{"compound": "La₅BiSe₄", "space_group": "I4/m, no. 87", "method": "PET-OMat-S (machine-learned potential)", "bulk elastic modulus [GPa]": 60}